DFT results

* Gd3LuGe4O14 [R-3m], (11-20) surface plane: r²SCAN surface energy 1.25 J/m2
* B1 thorium monoantimonide: r²SCAN density 9.07 g/cm³, energy above competing phases -68 meV/atom, cohesive energy 5.32 eV/atom, states at Fermi level 0.74 per eV per atom